DFT results

With r2SCAN meta-GGA, we obtain for a Be_i center in Mg2Ag5Sn intermetallic (space group Pbam, orthorhombic) a binding energy of one added Be atom of -1.33 eV, a volume that one added Be atom takes up of 17.4 Å³ and a change of the cell's net moment with one Be atom added of 0.00 μB.

With r2SCAN meta-GGA, we obtain for interstitial Be in Zr3Cu4Ge6 (space group I4/mmm) a binding energy of one added Be atom of -0.36 eV, a volume that one added Be atom takes up of 6.6 Å³ and a change of the cell's net moment with one Be atom added of 0.00 μB.